DFT results

A Si atom (in C5H15N2Si; bonded to 2 N and C, and to O of the surface) of the adsorbed product of the step O-H* + SiMe2(NMe2)2 → O-SiMe(NMe2)2* + CH4 on non-crystalline SiO$_2$ carrying 4.1 OH per nm² of surface (adsorbed at an areal density of 0.69/nm²) was studied in PBEsol ΔSCF on r²SCAN+rVV10 geometries (remark: not checked against measurements; one small patch, and a learned potential made the glass; the surface is metastable, as it has a lower form; the product may have lower forms), where its Si 2p3/2 binding energy shift with respect to Si bound to 2 N and 2 C in gas-phase bis(dimethylamino)dimethylsilane equals 1.02 eV.